Calculated properties

Q: What does PET-OMat-S (machine-learned potential) give for La4Y2C3Se3 (space group C2/m) (remark: doubtful: the cell and its end members may not have kept one structure)?
A: The energy of mixing from Y2CSe and La2CSe in the R-3m structure is 22.67 meV/atom.